DFT results

* Ba3CaSi2 (Ibam): r2SCAN E_form -0.45 eV/atom
* Y₈As₄PS₃ (R3̄m): r2SCAN cell volume per atom 23.1 Å3/atom
* Sr2Ca2Bi2S (I4/mmm): r²SCAN shifted to the HSE06 gap + spin-orbit coupling theoretical excess of the optical onset over the energy gap 0.10 eV, E_onset (direct absorption, α = 10/μm) 1.50 eV, coefficient of direct absorption for 589 nm light 22 per μm, ideal PCE at 0.5 μm absorber thickness (direct transitions only) 24.6 %
* BaY3F11 (Pmma): r²SCAN + spin-orbit coupling spin splitting of the valence band 0.00 meV, linear-in-k valence-band spin-splitting parameter 0.00 eV Å, CB spin splitting 0.00 meV, k-linear conduction-band spin-splitting coefficient 0.00 eV Å